First-principles data

Q: What does RPBE//r2SCAN+rVV10 give for the ligand transfer F* + SiHCl3 → Cl* + SiHFCl2, which hands Cl to a top La atom (originally bonded to 9 F) on LaF3(0001) (1.33 nm² cell) (remark: not checked against measurements; other bonds change too)?
A: The pre-reaction adsorption energy, negative for a bound state is 0.52 eV, the ΔEr from isolated reactants to desorbed products is -0.38 eV, the energy of reaction from the isolated reactants to the adsorbed products, without desorption is 0.05 eV and the energy of the desorbed gaseous product relative to its adsorbed state is -0.43 eV.

Q: What does PBEsol (partly with r2SCAN force constants) + T-matrix and Boltzmann transport give for Mg at an interstitial site in monoclinic hafnia (charge +2, no free-carrier scattering, averaged over directions) (remark: the same calculation in r2SCAN missed its lab check on dopants that give free carriers; the defect's scattering is probably a little low; the host's anharmonic force constants fit less well than usual)?
A: The lattice thermal conductivity (LTC) with 1 × 10^17 defects/cm^3 at room temperature is 13.1 W m⁻¹ K⁻¹, the phononic thermal conductivity at room temperature with 1 × 10¹⁸ defects per cubic centimeter is 13.1 W m⁻¹ K⁻¹, the phonon contribution to the thermal conductivity at room temperature with 1 × 10¹⁹ defects per cm³ is 12.8 W m⁻¹ K⁻¹, the kph (300 K, defect conc. 1e20 cm⁻³) is 10.7 W m⁻¹ K⁻¹ and the lattice thermal conductivity κL (300 K, 1e21 defects/cm³) is 5.91 W m⁻¹ K⁻¹.

Task: estimate the r2SCAN ΔSCF on r2SCAN+rVV10 geometries result for an F atom (bonded to 2 Ti of the surface) of reacted MoF6 (split into F4MoO (with O from the slab, on O and Ti) and 2 × F (on Ti)) on bare rutile TiO2(110) (coverage 0.87 per nm²) (remark: not checked against measurements; other products may be lower).
Answer: F 1s binding energy shift relative to F bonded to Mo in gas-phase MoF6 -2.63 eV, initial-state component of the F 1s binding energy shift with respect to F bound to Mo in gaseous MoF6 -1.21 eV and screening contribution to the F 1s binding energy shift with respect to F bound to Mo in gaseous MoF6 -1.42 eV

Task: estimate the harmonic transition-state theory on rev-vdW-DF2 result for the reaction RuH(PF3)* → Ru(PF3)* + H* on Al/Ru-terminated RuAl(110) (remark: this method missed its lab check on barriers; the barrier may be far too high, as the path may not begin at the reactant's lowest pose).
Answer: log₁₀(k_−1/s⁻¹), reverse step, per site with θ = 1 for each reacting adsorbate, T = 300 °C 11.3

Q: What does r²SCAN give for Si-substituted AlSb (F-43m, 3.12% Si occupancy on the Sb site, 5.4×10²⁰ cm⁻³) (periodic array of neutral dopants, at the undoped r2SCAN+rVV10 lattice, no spin-orbit coupling) (remark: not checked against measurements)?
A: The valence-band shift ΔEv relative to the undoped crystal, aligned at the host cores is 0.066 eV, the remaining spectral weight at the top of the valence band is 99 %, the proportion of the VBM wavefunction residing on Si is 2.1 %, the doping-induced conduction band edge shift (aligned at the host cores) is 0.040 eV, the spectral weight retained by the conduction band edge is 100 % and the Si share of the CB edge is 0.6 %.

Q: What does DD-PBE0 on HSE06 geometries give for a defect pair of La on the Al site and C on the O site in α-aluminum oxide [R-3c, No. 167] (charge +1, spin 1/2, about C1 symmetry, nucleus: Al with 6 O at 1.83 to 2.03 Å, 2.53 Å from the atom with the most spin) (remark: this charge is never the stable one; the sign means little, as η is near 1)?
A: The ²⁷Al quadrupolar coupling constant is 2.15 MHz.

Task: estimate the ωB97M-V/SMD//B3LYP-D4 result for the second intermediate (IM2) in the aqueous-phase, H3PO4-promoted hydrolysis of the Si-N bond of silicon nitride modeled as the cluster SiF3-NHSi(NH2)3 (3 further explicit waters, etchant at 1 mol/L, associative path; at this point: adduct).
Answer: Wiberg index of the scissile Si–N bond to the leaving group 0.70, q_IAO(central Si) 1.97 e, net atomic charge of the leaving N from IAO population analysis -1.19 e and Wiberg bond index (WBI) for the new Si-O bond 0.69

Task: estimate the ωB97M-V/C-PCM//B3LYP-D4 result for neutral hydrolysis of the Si–O bond in the Ti silicate model cluster Si(OH)3-OTi(OH)3 in water (3 further explicit waters, in pure water, associative path) (remark: this method missed its lab check; the metal has fewer neighbors than in many solids, so may react far more easily than its film; the metal may hold too few waters; forms with a further bridge, which can be much lower, were left out).
Answer: log₁₀(k_TST/s⁻¹) per bond (pure H₂O, 25 °C) 0.5

Q: What does HSE06 give for Zr on the Ga site in zinc-blende gallium(III) phosphide (charge -1, spin 1, about Td symmetry, nucleus: Ga with 4 P at 2.36 Å, 6.69 Å from the atom with the most spin, mean of 12 alike) (remark: the isotropic part lacks core polarization)?
A: The gallium-69 hyperfine parameter along the principal axis of weakest coupling is 3.50 MHz, the middle principal value of A(⁶⁹Ga) by magnitude is 3.53 MHz and the ⁶⁹Ga A-tensor eigenvalue of largest magnitude is 3.73 MHz.

Task: estimate the RPBE ΔSCF on r2SCAN+rVV10 geometries result for a Cl atom (bonded to Si) of intact adsorbed SiH3Cl on bare TiN(100) (coverage 0.86 per nm²) (remark: not checked against measurements; at best metastable, as a reacted form is lower; the hole is probably overscreened in this small cell; a charge-transfer final state, so the main line may lie higher).
Answer: Cl 2p3/2 BE shift (after adding the work function of the surface without adsorbates, reference: Cl attached to Si in SiH3Cl vapor) -4.29 eV

Task: estimate the r²SCAN result for a Ga atom (bonded to 4 O; 2.34 Å from the defect) at interstitial H (charge -1; as H on metal; nearest metals In at 1.8 Å, Zn at 1.9 Å, Ga at 2.3 Å, In at 2.6 Å and In at 3.5 Å) in amorphous In-Ga-Zn-O (In:Ga:Zn = 2:3:1) (remark: such values missed their lab check; a learned potential made the glass; usually not the lowest form at this charge; includes a lasting rearrangement of the glass).
Answer: C_Q (e²qQ/h) of ⁷¹Ga 19.2 MHz and quadrupolar asymmetry parameter ηQ 0.51

Q: What does optB88-vdW//rev-vdW-DF2 give for RhCl(CO)2* → Rh(CO)2* + Cl* on Rh-precovered Al/Rh-terminated RhAl(110) (15.8 Rh/nm²) (1.01 nm² cell) (remark: the same calculation in rev-vdW-DF2 missed its lab check on clean surfaces' barriers; the surface itself rearranges)?
A: The Ea from the adsorbed reactant is 0.12 eV.